According to binary-encounter-Bethe (BEB) theory on G0W0 levels//ωB97X-D3(BJ), gaseous BBr2(SH) (name: dibromo(sulfanyl)borane) (remark: not checked against measurements) has an electron energy at the peak of the ionization cross section of 62 eV.

At the hybrid DFT (HSE06) level, N_i point defect near the SiO2-on-Si3N4 interface (1.2 Å inside a-SiO2 from interface 1, coordinated by 1 N (q = +3) or 3 Si (q = -3)) (remark: one site in one model; the defect moves or rebonds away from this site) shows a net spin moment (charge state -2) of 1 μB, a length of the N atom's shortest bond, to Si (charge state -2) of 1.661 Å, an intrinsic atomic orbital (IAO) charge of the N atom (charge state -2) of -1.17 e and a largest Hirshfeld spin of one atom, on N (charge state -2) of 0.68 μB.